r2SCAN on HSE06 geometries predicts that a defect pair of a C-site vacancy and a substitutional Ge impurity at the Si site in 4H-SiC (No. 186) (4H polytype, charge -1, spin 1/2, on the hexagonal site of C and the hexagonal site of Si, about C1 symmetry, nucleus: C with 4 Si at 1.87 to 1.89 Å, 4.81 Å from the atom with the most spin) (remark: in a test radical the isotropic part was over 25% off the all-electron value) has an isotropic ¹³C hyperfine coupling a of 24.9 MHz and an axial ¹³C hyperfine coupling b (A∥ = a + 2b) of 3.36 MHz.